Computed values

Calculations on one N2 molecule in amorphous organosilicate dielectric (SiCOH) with a CH$_2$ bridge fraction of 0.25 (model composition Si$_{32}$C$_{16}$O$_{48}$H$_{32}$) (static, min.-energy site, 1 cell, d(center–nearest atom) = 3.03 Å in pristine glass, min. contact d(N···H) = 2.81 Å) with r²SCAN+rVV10 (remark: the glass is a bond-switching model) yield a guest harm. vib. freq. (highest, glass fixed) of 2490 cm-1, a 2nd highest harmonic frequency of the guest (host atoms fixed) of 140 cm-1, a 3rd highest guest harmonic frequency in the frozen-host approximation of 100 cm-1, a 4th highest harmonic normal-mode frequency of the gas species with the glass network fixed of 80 cm-1, a 5th highest harmonic normal-mode frequency of the gas species with the glass network fixed of 60 cm-1 and a 6th highest harmonic normal-mode frequency of the gas species with the glass network fixed of 40 cm-1. Calculations on one HF molecule in organosilicate glass (SiCOH) with two methyl groups to three Si (modelled as Si27C18O45H54) (at one cell's bottleneck, centred 1.49 Å from the nearest atom of the undisturbed glass, closest contact H to O 1.56 Å, at the transition state) with r²SCAN+rVV10 (remark: the glass is a bond-switching model; what the saddle joins is unconfirmed; a lower path may be missing; the top is approximate, as no saddle converged) yield a guest harm. vib. freq. (highest, glass fixed) of 3270 cm-1, a 2nd highest harmonic frequency of the guest (host atoms fixed) of 910 cm-1, a 3rd highest guest harmonic frequency in the frozen-host approximation of 740 cm-1, a 4th highest harmonic normal-mode frequency of the gas species with the glass network fixed of 260 cm-1 and a 5th highest harmonic normal-mode frequency of the gas species with the glass network fixed of 140 cm-1. With r²SCAN+rVV10, we obtain for one triplet O2 molecule in Si$_4$O$_5$N$_2$ in non-crystalline form (at rest in the lowest-energy site of one cell, centered 2.97 Å from the nearest atom of the pristine glass, shortest O–O contact 2.94 Å) (remark: a learned potential made the glass; the search can miss sites where the gas takes an electron or reacts) a guest harm. vib. freq. (highest, glass fixed) of 1630 cm-1, a 2nd highest harmonic frequency of the guest (host atoms fixed) of 130 cm-1, a 3rd highest guest harmonic frequency in the frozen-host approximation of 90 cm-1, a 4th highest harmonic normal-mode frequency of the gas species with the glass network fixed of 70 cm-1 and a 5th highest harmonic normal-mode frequency of the gas species with the glass network fixed of 50 cm-1. Calculations on one CO2 molecule in densified form of amorphous SiO$_2$ (static, min.-energy site, 1 cell, d(center–nearest atom) = 2.66 Å in pristine glass, min. contact d(C···O) = 2.73 Å) with r²SCAN+rVV10 (remark: the glass is a bond-switching model) yield a guest harm. vib. freq. (highest, glass fixed) of 2410 cm-1, a 2nd highest harmonic frequency of the guest (host atoms fixed) of 1350 cm-1, a 3rd highest guest harmonic frequency in the frozen-host approximation of 640 cm-1, a 4th highest harmonic normal-mode frequency of the gas species with the glass network fixed of 630 cm-1, a 5th highest harmonic normal-mode frequency of the gas species with the glass network fixed of 200 cm-1 and a 6th highest harmonic normal-mode frequency of the gas species with the glass network fixed of 120 cm-1.